Calculated properties

Within r2SCAN, F on O's site in ZrSiO4 [I41/amd] (net spin 0 μB at charge +1 and 1 μB at charge 0) (remark: one charge is never the lowest (negative U); such energies were too low in their lab check) is found to have a vertical photoionization energy for electron emission from charge state 0 of 0.97 eV and an E<sub>em</sub>^vert (h⁺ capture, initial q = 0) of 4.27 eV.
An antimony atom occupying an aluminum lattice site in rhombohedral AlLaO<sub>3</sub> [R-3c, rhombohedral] (net magnetization 1 μB (q = +1), 0 μB (q = 0)) was studied in HISS (remark: one charge is never the lowest (negative U); such values missed their lab check), where its vertical photoionization energy for electron emission from charge state 0 equals 3.31 eV and its E<sub>em</sub>^vert (h⁺ capture, initial q = 0) equals 2.85 eV.
A complex of an yttrium atom occupying a hafnium lattice site and an oxygen monovacancy in monoclinic HfO<sub>2</sub> (O site, CN = 3 (Hf), d<sub>avg</sub> = 2.08 Å, M = 0 μB (q = -1), 1 μB (q = -2)) was studied in r2SCAN (remark: the pair isn't bound at some charges; one charge would lose its carrier to a band; such energies were too low in their lab check), where its vertical photoionization energy for electron emission from charge state -2 equals 0.60 eV.
Within DD-r2SCAN, a complex of a carbon atom occupying a silicon lattice site and an oxygen monovacancy in alpha-quartz SiO<sub>2</sub> (μ<sub>tot</sub>(q = 0) = 0 μB, μ<sub>tot</sub>(q = -1) = 1 μB, q = -1 in a metastable atomic configuration) (remark: such values missed their lab check) is found to have a vertical photoionization energy for electron emission from charge state -1 of 3.78 eV and an E<sub>em</sub>^vert (h⁺ capture, initial q = -1) of 6.80 eV.
Within HISS, an iron atom occupying a titanium lattice site in anatase (TiO<sub>2</sub>) (net magnetization 3 μB (q = +1), 4 μB (q = 0)) (remark: the same atoms are lower as another defect; the host also self-traps holes; such values missed their lab check) is found to have a Franck-Condon photoionization energy for hole release from charge +1 of 2.23 eV.
Within HISS, a complex of a zinc substitutional and interstitial carbon in diamond cubic Si [Fd-3m, cubic] (μ<sub>tot</sub>(q = 0) = 0 μB, μ<sub>tot</sub>(q = -1) = 1 μB, q = -1 in a metastable atomic configuration) (remark: it has rearranged away from the named sites; the same atoms are lower as another defect; one charge would lose its carrier to a band; such values missed their lab check) is found to have a vertical photoionization energy for electron emission from charge state -1 of 0.06 eV and an E<sub>em</sub>^vert (h⁺ capture, initial q = -1) of 1.36 eV.
Within DD-r2SCAN, interstitial O in cubic Y2O3 [Ia-3] (net spin 0 μB at charge +2 and 1 μB at charge +1) (remark: the host also self-traps holes; such values missed their lab check) is found to have a Franck-Condon photoionization energy for hole release from charge +2 of 5.63 eV.
Within DD-r2SCAN, a cobalt atom occupying a lanthanum lattice site in hexagonal La<sub>2</sub>O<sub>3</sub> [P-3m1, trigonal] (μ<sub>tot</sub>(q = -1) = 3 μB, μ<sub>tot</sub>(q = -2) = 2 μB, q = -1 in a metastable atomic configuration) (remark: it has rearranged away from the named sites; such values missed their lab check) is found to have a vertical photoionization energy for electron emission from charge state -2 of 3.10 eV.
A nickel atom occupying a zinc lattice site in wurtzite ZnO [P6<sub>3</sub>mc, hexagonal] (net magnetization 3 μB (q = +1), 2 μB (q = 0)) was studied in r2SCAN (remark: such energies were too low in their lab check), where its Franck-Condon photoionization energy for hole release from charge +1 equals 1.23 eV.
Within r2SCAN, a nitrogen atom occupying an oxygen lattice site in ordered Hf<sub>0.5</sub>Zr<sub>0.5</sub>O<sub>2</sub> [Pc, monoclinic] (O site, CN = 2 Hf + 2 Zr, ⟨d⟩ = 2.19 Å, M = 1 μB (q = +4) and 0 μB (q = +3)) (remark: it has rearranged away from the named sites; one charge is never the lowest (negative U); the host also self-traps holes; such energies were too low in their lab check) is found to have a Franck-Condon photoionization energy for hole release from charge +4 of 1.69 eV.
Within HISS, a chlorine atom occupying an oxygen lattice site in m-ZrO<sub>2</sub> (O site with 3 Zr ligands, mean bond length 2.09 Å, net spin moment 0 μB when the charge is +3 and 1 μB when it is +2, metastable geometry at charge +2) (remark: it has rearranged away from the named sites; the same atoms are lower as another defect; one charge is never the lowest (negative U); the host also self-traps holes; such values missed their lab check) is found to have a Franck-Condon photoionization energy for hole release from charge +3 of 5.04 eV.
Ru on Ti's site in tetragonal SrTiO3 [I4/mcm] (net spin 1 μB at charge -1 and 0 μB at charge -2) was studied in r2SCAN (remark: depends on the cell's size; may include a distortion of the host itself; such energies were too low in their lab check), where its vertical photoionization energy for electron emission from charge state -2 equals 0.88 eV and its E<sub>em</sub>^vert (h⁺ capture, initial q = -2) equals 1.42 eV.